Computed values

* tetragonal Hf<sub>2</sub>PtCu(110) surface (P4/mmm), 9.4 Å film: DFT (PBE) average nearest-neighbor distance 2.736 angstrom, slab thickness between the outermost nuclei 7.085 angstrom, shortest interatomic contact 2.699 angstrom
* Pb3Sn2Se2Te3 (Imm2), (010) surface, 12.5 Å film: SCAN ionization energy 4.17 eV
* NbMoAs2 (Imm2), (100) surface, 8.3 Å film: r2SCAN meta-GGA DOS within ~0.2 eV of E<sub>F</sub> 0.786 states/eV per atom
* CdCl2-type cadmium(II) bromide (R-3m), 2D sheet, 3 layers: PBE+D3 electron affinity (EA) 4.29 eV
* trigonal Cd<sub>4</sub>Mg<sub>2</sub>S<sub>3</sub>Se<sub>3</sub> (P-3m1), Ag replacing Cd (Ag<sub>Cd</sub>) (next to 3 S and 3 Se), 25% Ag: WC (remark: doubtful) DOS within ~0.4 eV of E<sub>F</sub> 0.312 states/eV per atom
* orthorhombic GaB<sub>2</sub>As<sub>3</sub> (Cmc2<sub>1</sub>): PET-MAD-S 1.6 (machine-learned potential) E<sub>form</sub> -0.11 eV/atom
* rhombohedral ordered Ga<sub>0.2</sub>Al<sub>0.8</sub>Sb (R3m): DFT (PBE) E<sub>form</sub> -0.16 eV/atom
* Ge2Hf3SiN8 (Pm): DFT (PBEsol) average electron effective mass 0.49 m₀
* orthorhombic LiC (Immm), neutral C self-interstitial (C<sub>i</sub>), 32-atom cell, C-rich: DFT (PBE) formation enthalpy 1.89 eV
* cubic ordered Hf<sub>0.75</sub>Ti<sub>0.25</sub>N (Pm-3m): r2SCAN meta-GGA a 4.460 angstrom
* rhombohedral PdAu (R-3m), neutral Au vacancy defect (Vac<sub>Au</sub>), 32-atom cell, Pd-rich: r2SCAN meta-GGA (remark: doubtful) formation enthalpy 1.04 eV
* cubic CoCuAl(110) surface (F-43m), 9.7 Å film: DFT-LDA (remark: doubtful: it includes the strain energy of another functional's geometry) γ<sub>surf</sub> 1.61 J m-2
* InI (indium monoiodide), (001) surface slab, about 12 Å thick, with Tl for the outermost In: RPBE+D3 ionization energy 4.68 eV
* orthorhombic AgNO<sub>2</sub> (silver(I) nitrite) (Imm2), neutral N vacancy defect (Vac<sub>N</sub>), 32-atom cell: r2SCAN+D3(BJ) theoretical maximum gap around the Fermi energy 0.569 eV, theoretical occupied-unoccupied gap 0.569 eV
* Ge4Si (C2/m): DFT (PBE) mean atomic volume 23.2 Å3/atom
* orthorhombic Hg<sub>2</sub>ZnTe<sub>3</sub>(010) surface (Imm2), 20.0 Å film: r2SCAN meta-GGA average nearest-neighbor distance 2.705 angstrom, slab thickness between the outermost nuclei 18.31 angstrom, shortest interatomic contact 2.620 angstrom
* tetragonal Ti<sub>4</sub>O<sub>5</sub>(100) surface (I4/m), 6.6 Å film: DFT (PBE) average nearest-neighbor distance 1.981 angstrom, slab thickness between the outermost nuclei 5.915 angstrom, shortest interatomic contact 1.900 angstrom
* Zr<sub>4</sub>N<sub>4</sub>Cl<sub>3</sub>Br, neutral Br on the Cl site (Br<sub>Cl</sub>) (site 2 of 2) in a sheet, 36-atom cell: DFT (PBEsol) (remark: doubtful) electron affinity (EA) 4.72 eV
* rhombohedral MnBi<sub>2</sub>S<sub>4</sub> (R-3m), 2D sheet, 1 layer: DFT-LDA (remark: doubtful: it includes the strain energy of another functional's geometry) E<sub>form</sub> -0.39 eV/atom
* InGaN2 (Pmc21), (010) surface, 5.9 Å film: PET-OMat-S+D3(BJ) (machine-learned potential) γ<sub>surf</sub> 1.62 J m-2
* triclinic Hf<sub>2</sub>ZrSn<sub>3</sub>N<sub>8</sub> (P1): HSE03 theoretical maximum gap around the Fermi energy 2.091 eV, theoretical occupied-unoccupied gap 2.091 eV
* HfSnS4 (P-3m1), P substituting for S (next to 3 Hf), 1 in 16: PBE0 theoretical maximum gap around the Fermi energy 0.921 eV, theoretical occupied-unoccupied gap 0.000 eV
* ordered Mg<sub>0.5</sub>Zn<sub>0.5</sub>Se, (11-20) surface slab, about 8 Å thick: DFT (PBEsol) a 6.712 angstrom, lattice parameter b 7.077 angstrom, average nearest-neighbor distance 2.434 angstrom, distance between the outermost atomic planes 6.694 angstrom
* ilmenite-type LiNbO3 (R-3): HSE06@PBE theoretical E<sub>g</sub> 5.90 eV; vs lab value: LiNbO3 (R3c): band gap 4.0 eV (approximate value)